## HfZr<sub>2</sub>N<sub>3</sub> [C2/m, No. 12]
WC results
density of states within about 0.4 eV of the Fermi level: 0.306 states/eV per atom
energy relative to the P2/m order: -3.652 meV/atom